We ran HSE06 on r2SCAN geometries on an In atom (bonded to 6 O at 2.12 to 2.45 Å) in amorphous multicomponent oxide with In, Ga and Zn cations in a mole ratio of 2:2:1 (defect-free, melt-quenched sample 3) (remark: such values missed their lab check, which had only other elements; a learned potential made the glass) and found that its quadrupole coupling C_Q of ¹¹⁵In is 236 MHz.
When Mg-substituted Pbca HfO2 (antipolar orthorhombic), Mg/(all cations) = 3.12%, compensating O vacancy site fraction = 1.56% (epitaxially strained to the (001) plane of the polar phase at -2% biaxial strain, in its own lowest-energy orientation, single Hf31MgO63 SQS) is calculated with DFT (PBEsol) (remark: not checked against measurements), the energy relative to the polar Pca21 film is -44.4 meV per formula unit.
We ran harmonic transition-state theory on RPBE//rev-vdW-DF2 on the surface dissociation step HCHO* + * → CH2* + O* on Al/Ni-terminated NiAl(110) and found that its log10 of the forward rate constant in s⁻¹ (200 °C) is 6.4, its log10 of the forward rate constant in s⁻¹ (300 °C) is 7.6, its log10 of the forward rate constant in s⁻¹ (400 °C) is 8.5, its log10 of the backward rate constant in s⁻¹ (300 °C, per site at unit coverages) is 3.6 and its log10 of the reaction probability per collision from the gas (300 °C) is -6.7.
We ran optB88-vdW//rev-vdW-DF2 on the reaction Ru(EtCp)2(g) + 19 H2(g) → Ru(s) + 14 CH4(g) (remark: this method missed its lab check, putting depositions too far uphill) and found that its electronic reaction energy is -14.11 eV, its reaction free energy with each gas at 1 bar (200 °C) is -8.84 eV, its reaction free energy with each gas at 1 bar (300 °C) is -8.31 eV and its reaction free energy with each gas at 1 bar (400 °C) is -7.71 eV.
We ran HSE06 on r2SCAN+rVV10 geometries on dysprosium-doped HfO2 in the polar Pca2_1 phase, Dy on 12.5% of cation sites with compensating V_O on 3.12% of O sites (zero stress, single Hf28Dy4O62 SQS cell, homogeneous polarization switching with polar and spacer layers interchanged) (remark: 4f levels left out) and found that its calculated band gap (at the transition state) is 5.5 eV.
When C6H6 adsorbed on Si-terminated tetragonal MoSi2(112) is calculated with rev-vdW-DF2, the shortest bond from adsorbate C to surface Si is 2.02 Å and the longest C-C bond length within the adsorbate is 1.49 Å.
We ran ωB97X-D3(BJ) on gaseous AsCl2(NCO)⁺ (doublet, cation of: dichloro(isocyanato)arsine) and found that its Hirshfeld spin population on the isocyanato ligand is 0.20.
When the reaction Ru(EtCp)(dmpd) → Ru(dmpd)* + EtCp* (Ru(EtCp)(dmpd) = (2,4-dimethylpentadienyl)(ethylcyclopentadienyl)ruthenium) at a full inhibitor layer of pyridine (bound by pyridine → C5H4N* + ½ H2; 4.5 per nm²), less one molecule per cell, on bare TiN(100) (1.78 nm² cell, gas at 10 Pa) is calculated with transition-state theory on rev-vdW-DF2//r2SCAN+rVV10 (remark: not checked against measurements; from a constrained structure, not a true saddle; with estimated vibrations), the log10 of the reaction probability per collision (250 °C) is -61.6.
We ran r2SCAN on r2SCAN+rVV10 geometries on a surface Mo atom (bonded to O and 10 Mo, and to Mo of the adsorbate; 1.0 Å below the adsorbate-free surface's top heavy atom; one of 2 alike) beside reacted Mo(C6H6)2 (split into C6H6Mo (on Mo and O) and C6H6 (with no bond to the surface)) on p(2×1)-O/Mo(110) (0.5 ML, threefold hollow) (surface coverage 0.89 nm⁻²) (remark: other products may be lower) and found that its Bader charge of Mo (ground state) is 0.45 e and its Bader charge of Mo (with the core hole, counting its charge) is 0.00 e.
We ran LAK on r2SCAN geometries on a Ga atom (bonded to 4 O at 1.80 to 1.86 Å) in non-crystalline InGaZnO4 (defect-free, melt-quenched sample 1) (remark: such values missed their lab check; a learned potential made the glass) and found that its quadrupole coupling C_Q of ⁷¹Ga is 12.2 MHz.
We ran r2SCAN-D4/SMD//B3LYP-D4 with no outer waters and a literature proton hydration energy on the aqueous half-reaction [Fe(CN)3(H2O)3] + e⁻ ⇌ [Fe(CN)3(H2O)3]⁻ (ligand, in any protonation state: cyanide) (remark: the same calculation in ωB97M-V/SMD missed its lab check; the method's mean absolute error on like measurements is 0.26 V; a species may have a lower form) and found that its standard reduction potential vs SHE is -0.15 V.
We ran DFT (r2SCAN) on an O atom (neighbours In at 2.09 Å (which has 6 O), In at 2.11 Å (6 O), In at 2.24 Å (5 O), In at 2.26 Å (6 O); 3.19 Å from the defect) at an O vacancy (charge +2; the missing O was bonded to 1 In and 2 Ga; nearest metals Ga at 1.9 Å, In at 2.5 Å, Ga at 2.7 Å, In at 3.4 Å and Ga at 3.5 Å) in amorphous In-Ga oxide (In:Ga = 1:1) (remark: such values missed their lab check; a learned potential made the glass; includes a lasting rearrangement of the glass; the sign means little, as η is near 1) and found that its quadrupole coupling C_Q of ¹⁷O is 2.96 MHz and its field-gradient asymmetry η is 0.94.
When polar orthorhombic Hf0.5Zr0.5O2 whose cation sites are 3.12% La and 3.12% Gd, with 1.56% of the O sites vacant to compensate (relaxed lattice parameters and positions (zero stress), one Hf15Zr15LaGdO63 SQS, no configurational averaging) is calculated with DFT (PBEsol) (remark: not checked against measurements), the lattice constant a is 5.262 Å, the lattice constant b is 5.053 Å and the lattice constant c is 5.092 Å.
We ran B2GP-PLYP-D3(BJ)//ωB97X-D3(BJ) on the gas-phase dissociative ionization e⁻ + HfH(NMe2)3 → Hf(NMe2)3⁺ + H + 2 e⁻ (remark: not checked against measurements) and found that its thermochemical threshold energy at 0 K is 8.68 eV.
When wurtzite AlN with Mg on 25% of the cation sites and Ta on 12.5% of the cation sites ((0001) film at 0% biaxial strain, one quasi-random Al30Mg12Ta6N48 cell, single domain) is calculated with DFT (PBEsol) (remark: not checked against measurements), the piezoelectric constant e33 is 2.15 C/m², the piezoelectric constant e31 is -0.59 C/m², the piezoelectric constant e15 is -0.29 C/m² and the piezoelectric constant e31,f of a clamped film is -1.72 C/m².
When (diethylamino)trimethylsilane adsorbed on NH2/NH-terminated amorphous Si3N4 (4.3 NH2/nm², 4.3 NH/nm²) (A = 1.16 nm² per cell) is calculated with r2SCAN+rVV10 (remark: one patch of a glass that a learned potential made; the slab has a lower form), the change in the cell's dipole moment on adsorption (positive if its positive end points outward) is 0.06 e Å, the zero-point correction to the adsorption energy is 0.04 eV and the harmonic entropy of adsorption (250 °C, 1 bar) is -191 J/(mol K).
When the V_In defect in bixbyite diindium trioxide (In site, CN = 6 (O), d_avg = 2.19 Å, M = 3 μB (q = +2), 2 μB (q = +1)) is calculated with HISS (remark: the same atoms are lower as another defect; the spin is unsure), the mass-weighted displacement ΔQ between the charge states (+2/+1) is 3.08 amu^½ Å and the largest displacement of an atom between the charge states (+2/+1) is 0.17 Å.
We ran ωB97M-V//ωB97X-D3(BJ) on gaseous NbH4⁺ (rearranged, cation of: niobium tetrahydride) and found that its ground-state spin multiplicity is 3.
When EuGe2-type CaSi2 in P-3m1 is calculated with RPBE + Boltzmann transport with electron-phonon scattering (remark: the same calculation in r2SCAN missed its lab check), the phonon-limited resistivity at 295 K (along a) is 23.6 μΩ cm, the phonon-limited resistivity at 295 K (along c) is 35.9 μΩ cm, the phonon-limited resistivity at 295 K (from the conductivity's mean over directions) is 26.6 μΩ cm and the electron mean free path at 295 K, as ρλ over the phonon-limited resistivity is 14.5 nm.
We ran DFT (r2SCAN) on the Mo_i defect in HfO2 (hafnium(IV) oxide) in P42/nmc (remark: this charge state isn't settled) and found that its Bader charge of the Mo atom (defect charge +6) is 2.69 e, its Bader charge of the Mo atom (defect charge +5) is 2.42 e, its Bader charge of the Mo atom (defect charge +4) is 2.11 e, its Bader charge of the Mo atom (defect charge +3) is 1.79 e, its Bader charge of the Mo atom (defect charge +2) is 1.46 e and its Bader charge of the Mo atom (defect charge +1) is 1.14 e.
We ran r2SCAN+rVV10 on a free-standing ZrO2 slab (parent phase: polar orthorhombic Pca21, orientation: (101), cation layers: 8) (polar c axis, 1×2 supercell, 3 OH⁻ adsorbed on the positive surface and as many H⁺ on the negative surface per 74 Å² cell) (remark: not checked against measurements) and found that its mean bond length of O bound to 2 cations (at the polarization's negative face) is 1.99 Å, its mean Bader charge of O bound to 2 cations (at the polarization's negative face) is -1.25 e, its mean bond length of O bound to 3 cations (at the polarization's negative face) is 2.17 Å, its mean Bader charge of O bound to 3 cations (at the polarization's negative face) is -1.32 e, its mean bond length of OH bound to 2 cations (at the polarization's negative face) is 2.23 Å and its mean Bader charge of OH bound to 2 cations (at the polarization's negative face) is -0.72 e.
We ran CCSD(T)//ωB97X-D3(BJ) on the gas-phase ion-pair formation e⁻ + ReO3(NH2) → ReO2(NH2)⁺ + O⁻ + e⁻ (remark: not checked against measurements; some of this molecule's thresholds have a large triples correction) and found that its thermochemical threshold energy at 0 K is 13.34 eV.
When the reaction IrH* → Ir* + H* on Ir(111) is calculated with optB88-vdW//rev-vdW-DF2 (remark: the same calculation in rev-vdW-DF2 missed its lab check), the activation barrier from the adsorbed reactant is 0.42 eV.
When electron-impact cracking of ZrClBr2 gas to ZrClBr⁺ + Br + 2e⁻ is calculated with PBE0-D3(BJ)//ωB97X-D3(BJ) (remark: not checked against measurements), the thermochemical threshold energy at 0 K is 11.72 eV.